1. rutile tin(IV) oxide [P4_2/mnm, no. 136], substitutional Sc impurity at the Sn site, total magnetic moment 2 μB for q = +1 and 1 μB for q = 0: HSE06 + one-dimensional multiphonon theory (remark: the carrier changes its orbital on the way; from an extrapolated curve; such values missed their lab check badly, and real capture can be far faster) direct multiphonon capture cross-section at 300 K (hole capture at charge 0) 5.6e-17 cm², direct multiphonon capture cross-section at 150 K (hole capture at charge 0) 4.1e-18 cm², direct multiphonon capture cross-section at 450 K (hole capture at charge 0) 1.9e-16 cm², direct multiphonon capture coefficient at 300 K (hole capture at charge 0) 5.5e-10 cm³/s, activation energy of the capture cross-section near 300 K (hole capture at charge 0) 0.09 eV
2. monoclinic HfO2 [P21/c], Al on Hf's site next to Al on Hf's site, net spin 1 μB at charge -1 and 0 μB at charge -2, in a metastable form at charge -1: HISS + one-dimensional multiphonon theory with HSE06 coupling (remark: one charge is never the lowest (negative U); the host also self-traps holes; from an extrapolated curve; other routes probably dominate; such values missed their lab check badly, and real capture can be far faster) direct multiphonon capture cross-section at 300 K (hole capture at charge -2) 6.8e-16 cm²
3. elemental silicon, Au–Li complex (Au_Si–Li_i), total magnetic moment 3 μB for q = +1 and 2 μB for q = 0: HSE06 + one-dimensional multiphonon theory (remark: the spin is unsure; such values missed their lab check badly, and real capture can be far faster) direct multiphonon capture cross-section at 300 K (hole capture at charge 0) 5.5e-15 cm², direct multiphonon capture cross-section at 150 K (hole capture at charge 0) 3.4e-15 cm², direct multiphonon capture cross-section at 450 K (hole capture at charge 0) 7.2e-15 cm², direct multiphonon capture coefficient at 300 K (hole capture at charge 0) 8.5e-08 cm³/s, activation energy of the capture cross-section near 300 K (hole capture at charge 0) 0.02 eV
4. alpha-aluminum(III) oxide [R-3c, no. 167], substitutional W impurity at the Al site, total magnetic moment 2 μB for q = -1 and 1 μB for q = -2: HISS + one-dimensional multiphonon theory with HSE06 coupling (remark: one charge is never the lowest (negative U); a lower state was found; such values missed their lab check badly, and real capture can be far faster) direct multiphonon capture cross-section at 300 K (electron capture at charge -1) 6.3e-20 cm²
5. gallium monoarsenide, Zn–vacancy complex (Zn_Ga–V_As), spin magnetic moments of 1 and 0 μB in charge states +1 and 0, respectively, metastable in charge state 0: r2SCAN + one-dimensional multiphonon theory with HSE06 coupling (remark: one charge is never the lowest (negative U); one vibration describes it poorly; one charge would lose its carrier to a band; other routes probably dominate; such values missed their lab check badly, and real capture can be far faster) direct multiphonon capture cross-section at 300 K (electron capture at charge +1) 6.7e-17 cm²
6. zincblende carborundum, substitutional B impurity at the C site, total magnetic moment 1 μB for q = 0 and 0 μB for q = -1: DD-r2SCAN + one-dimensional multiphonon theory with HSE06 coupling (remark: the carrier changes its orbital on the way; other routes probably dominate; such values missed their lab check badly, and real capture can be far faster) direct multiphonon capture cross-section at 300 K (electron capture at charge 0) 1.9e-22 cm²
7. monoclinic gallium sesquioxide, substitutional P impurity at the O site, oxygen site having 4 gallium neighbours, mean distance 2.01 Å, excess of spin-up over spin-down worth 1 μB at charge +4 and 0 μB at charge +3: DD-r2SCAN + one-dimensional multiphonon theory with HSE06 coupling (remark: it has rearranged away from the named sites; one charge is never the lowest (negative U); the same atoms are lower as another defect; an unsure charge correction; one vibration describes it poorly; other routes probably dominate; such values missed their lab check badly, and real capture can be far faster) direct multiphonon capture cross-section at 300 K (electron capture at charge +4) 1.1e-20 cm²
8. m-zirconium(IV) oxide, O interstitial, total magnetic moment 1 μB for q = +1 and 0 μB for q = 0: r2SCAN + one-dimensional multiphonon theory with HSE06 coupling (remark: one charge is never the lowest (negative U); one vibration describes it poorly; the host also self-traps holes; from an extrapolated curve; such values missed their lab check badly, and real capture can be far faster) direct multiphonon capture cross-section at 300 K (hole capture at charge 0) 6.5e-18 cm²
9. wurtzite GaN [P63mc], Be on Ga's site next to a vacancy of Ga, net spin 2 μB at charge +2 and 1 μB at charge +1: DD-r2SCAN + one-dimensional multiphonon theory with HSE06 coupling (remark: the same atoms are lower as another defect; from an extrapolated curve; such values missed their lab check badly, and real capture can be far faster) direct multiphonon capture cross-section at 300 K (hole capture at charge +1) 1.1e-17 cm²
10. aluminium nitride, Ca–vacancy complex (Ca_Al–V_Al), spin magnetic moments of 1 and 2 μB in charge states -1 and -2, respectively, metastable in charge state -2: HISS + one-dimensional multiphonon theory with HSE06 coupling (remark: the pair isn't bound at some charges; such values missed their lab check badly, and real capture can be far faster) direct multiphonon capture cross-section at 300 K (electron capture at charge -1) 7e-17 cm²
11. hafnium zirconate [Pc, no. 7], substitutional Cr impurity at the Hf site, total magnetic moment 2 μB for q = 0 and 3 μB for q = -1: DD-r2SCAN + one-dimensional multiphonon theory with HSE06 coupling (remark: the host also self-traps holes; near or past the s-wave limit, so it only shows fast capture; depends on where the coupling is taken; such values missed their lab check badly, and real capture can be far faster) direct multiphonon capture cross-section at 300 K (hole capture at charge -1) 7.7e-15 cm²
12. rutile (titanium(IV) oxide), substitutional vanadium impurity at the Ti site, total magnetic moment 0 μB for q = +1 and 1 μB for q = 0: DD-r2SCAN + one-dimensional multiphonon theory with HSE06 coupling (remark: depends on the cell's size; from an extrapolated curve; other routes probably dominate; such values missed their lab check badly, and real capture can be far faster) direct multiphonon capture cross-section at 300 K (electron capture at charge +1) 1.6e-16 cm²
13. zinc-blende InP [F-43m], interstitial P, net spin 0 μB at charge +3 and 1 μB at charge +2: r2SCAN + one-dimensional multiphonon theory with HSE06 coupling (remark: one charge is never the lowest (negative U); one vibration describes it poorly; such values missed their lab check badly, and real capture can be far faster) direct multiphonon capture cross-section at 300 K (hole capture at charge +2) 9.5e-20 cm²
14. zinc monoxide, substitutional P impurity at the O site, total magnetic moment 1 μB for q = 0 and 0 μB for q = -1: DD-r2SCAN + one-dimensional multiphonon theory with HSE06 coupling (remark: other routes probably dominate; such values missed their lab check badly, and real capture can be far faster) direct multiphonon capture cross-section at 300 K (electron capture at charge 0) 9e-19 cm²
15. beta-trisilicon tetranitride, H–H complex (H_i–H_i), spin magnetic moments of 1 and 0 μB in charge states -1 and -2, respectively, metastable in charge state -1: HSE06 + one-dimensional multiphonon theory (remark: one charge is never the lowest (negative U); the pair isn't bound at some charges; other routes probably dominate; such values missed their lab check badly, and real capture can be far faster) direct multiphonon capture cross-section at 300 K (hole capture at charge -2) 3.4e-20 cm², direct multiphonon capture cross-section at 150 K (hole capture at charge -2) 5.7e-20 cm², direct multiphonon capture cross-section at 450 K (hole capture at charge -2) 3.6e-20 cm², direct multiphonon capture coefficient at 300 K (hole capture at charge -2) 3.9e-13 cm³/s, activation energy of the capture cross-section near 300 K (hole capture at charge -2) -0.01 eV
16. cadmium(II) telluride, substitutional Cu impurity at the Cd site, total magnetic moment 1 μB for q = 0 and 0 μB for q = -1: HSE06 + one-dimensional multiphonon theory (remark: from an extrapolated curve; near or past the s-wave limit, so it only shows fast capture; such values missed their lab check badly, and real capture can be far faster) direct multiphonon capture cross-section at 300 K (hole capture at charge -1) 1.9e-13 cm², direct multiphonon capture cross-section at 150 K (hole capture at charge -1) 1.3e-13 cm², direct multiphonon capture cross-section at 450 K (hole capture at charge -1) 1.9e-13 cm², direct multiphonon capture coefficient at 300 K (hole capture at charge -1) 2.5e-06 cm³/s, activation energy of the capture cross-section near 300 K (hole capture at charge -1) 0.01 eV